DFT-r2SCAN predicts that InGaP2(001) covered by Tb has an interfacial energy of -3.66 J m⁻².
DFT-r2SCAN predicts that 4H-SiC(0001) covered by Ag3In has an interfacial energy of 1.83 J m⁻².
DFT-r2SCAN gives Mg on GaSb(110) an interfacial energy of 0.06 J m⁻².
DFT-r2SCAN predicts that AlN(000-1) covered by TiNi has an interfacial energy of 1.91 J m⁻².
DFT-r2SCAN gives CdTe(001) covered by TaAl3 an interfacial energy of 1.16 J m⁻².
DFT-r2SCAN gives AlN(10-10) covered by W an interfacial energy of 3.19 J m⁻².
DFT-r2SCAN gives Ga2AsSb(110) covered by NiSi2 an interfacial energy of 0.81 J m⁻².
DFT-r2SCAN predicts that Si(111) covered by TiAl has an interfacial energy of 0.32 J m⁻².
DFT-r2SCAN gives 3C-SiC(001) covered by TiB an interfacial energy of 1.76 J m⁻².
DFT-r2SCAN predicts that ErSi on BP(001) has an interfacial energy of 0.71 J m⁻².
DFT-r2SCAN gives GaN(10-10) covered by HfNi2Si2 an interfacial energy of 1.66 J m⁻².
DFT-r2SCAN predicts that ZnTe(110) covered by Ti has an interfacial energy of 0.00 J m⁻².